[AM05] Ti2Ru3RhAl2 in I-4m2: E_f = -0.84 eV per atom
[RPA@r2SCAN] α-aluminum fluoride: E_f = -3.83 eV per atom [lab value: formation enthalpy = -356.3 kcal/mol (298 K)]
[LAK] GaB3PAs3 in Cm, monoclinic (remark: doubtful: it includes the strain energy of another functional's geometry): E_f = -0.09 eV per atom
[PBEsol] InSbO3 in Pna2_1, orthorhombic: E_f = -1.38 eV per atom
[AM05] Li2PbGeSe2S2 in Fmm2, orthorhombic: E_f = -0.74 eV per atom
[rSCAN] MgTi2Rh3 in P4/mmm, tetragonal (remark: doubtful: it includes the strain energy of another functional's geometry): E_f = -0.82 eV per atom
[r2SCAN] MgBeZn4Te6 in P3m1, trigonal: E_f = -0.60 eV per atom
[r2SCAN] Sc2TiO in P63/mmc: E_f = -1.56 eV per atom
[PBEsol] Al5P2AsSb2 in R3m, rhombohedral: E_f = -0.30 eV per atom
[AM05] PtNiAgAl3 in P4mm, tetragonal: E_f = -0.54 eV per atom
[LDA] SrBaPCl in P3m1, trigonal: E_f = -1.71 eV per atom
[PBEsol] Mg4ZnS3Se2 in Cm, monoclinic: E_f = -1.21 eV per atom